First-principles data

amorphous HfO2 with 6.7 F atoms/nm², surface Hf atom (bonded to 3 O and 3 F, and to Cl of the adsorbate; 2.7 Å below the adsorbate-free surface's top heavy atom) beside intact adsorbed TaCl5, coverage 0.84 per nm² by r²SCAN ΔSCF on r²SCAN+rVV10 geometries (remark: its lab check passed, but had no case like this; one small patch, and a learned potential made the glass; the surface is metastable, as it has a lower form; less sure for a transition metal in a compound) => XPS chemical shift of Hf 4f7/2 from the substrate component 0.74 eV, Hf 4f7/2 initial-state shift vs. the substrate line 0.61 eV, core-hole screening contribution to the Hf 4f7/2 BE shift relative to the substrate signal 0.13 eV